[HSE06 (relaxed in HSE06)] H interstitial in an amorphous In-Ga mixed oxide (In:Ga = 1:2 by moles of metal), 180-atom supercell, sample 2 (remark: a learned potential made the glass; not checked against measurements; the RPA puts such levels lower in energy): transition level below conduction band (+1/-1, between each charge's most stable site, counting only the hydride at -1) = -0.73 eV, transition level below conduction band (+1/-1, between each charge's most stable site) = -0.28 eV
[r²SCAN] N_O defect in a-In-Zn-O (In/Zn = 5/1), at the oxygen site whose three bonds to indium measured 2.09, 2.10 and 2.16 Å before defect formation (remark: a learned potential made the glass; not checked against measurements, and a related check on crystals missed; a single hole may be bound too weakly; one site in one model; may include the glass's own relaxation): transition level below conduction band (+1/0) = -0.22 eV, transition level below conduction band (0/-1) = 0.37 eV, transition level above valence band (+1/0) = 1.12 eV, transition level above valence band (0/-1) = 0.52 eV
[r²SCAN] N_O defect in a-In-Zn-O (In/Zn = 1/2), O site, d(O–In) = 2.11, 2.13, 2.26, 2.32 Å in the pristine structure (remark: a learned potential made the glass; not checked against measurements, and a related check on crystals missed; a single hole may be bound too weakly; one site in one model; includes a lasting rearrangement of the glass): transition level below conduction band (+1/0) = 0.13 eV, transition level above valence band (+1/0) = 0.83 eV
[DD-PBE0] one Cl atom replacing one O atom in a-InGaZnO₄, O site with d(O–Ga) = 1.86 Å, d(O–Zn) = 1.97 Å, d(O–In) = 2.21 Å in the defect-free cell (remark: a learned potential made the glass; not checked against measurements; one site in one model; includes a lasting rearrangement of the glass): transition level below conduction band (+1/-1) = -0.33 eV
[HISS] F_O defect in a-In-Ga-Zn-O with a cation ratio of In:Ga:Zn = 1:2:1, O site originally coordinated by two Ga at 1.84 and 1.87 Å and one Zn at 2.33 Å (remark: a learned potential made the glass; not checked against measurements; one site in one model; includes a lasting rearrangement of the glass): transition level below conduction band (+1/-1) = -0.47 eV
[rev-vdW-DF2] single Sb atom adsorbed on a suspended h-BN monolayer (remark: the conduction band edge is a weakly bound state; such values missed their lab check): transition level below conduction band (+1/0) = 4.31 eV, transition level below conduction band (0/-1) = 0.56 eV
[HSE06] interstitial O in amorphous In-Ga-Zn oxide (In:Ga:Zn = 10:1:1), at a site where it rests at charge 0 as a peroxide ion, with O bonded to In at 2.28 Å, In at 2.28 Å, and O bonded to Ga at 1.92 Å, In at 2.23 Å, In at 2.60 Å (remark: a learned potential made the glass; not checked against measurements, and a related check on crystals missed; a single hole may be bound too weakly; one site in one model; includes a lasting rearrangement of the glass): transition level below conduction band (0/-1) = 0.32 eV, transition level below conduction band (-1/-2) = 0.91 eV, transition level above valence band (0/-1) = 1.71 eV, transition level above valence band (-1/-2) = 1.12 eV
[r²SCAN] amorphous Ga-Zn-O (Ga:Zn = 1:5) containing one interstitial O₂ molecule, at a site beside a void where it rests at charge 0 as a triplet O2 molecule, with O bonded to Zn at 2.29 Å, and O bonded to Zn at 2.44 Å (remark: a learned potential made the glass; not checked against measurements, and a related check on crystals missed; one site in one model; includes a lasting rearrangement of the glass): transition level below conduction band (0/-2) = 0.56 eV, transition level below conduction band (-1/-2) = 0.53 eV